Simulation summary

[DFT (PBE)] MgZn2O3 (P3m1, trigonal), ε_biax = +2.25% in the (0001) plane: cell volume per atom = 13 Å³ per atom
[PBE0] Al3P2As (P3m1, trigonal), +1.5% axial strain along [0001] at fixed cross-section: calculated minimum direct energy gap = 3.958 eV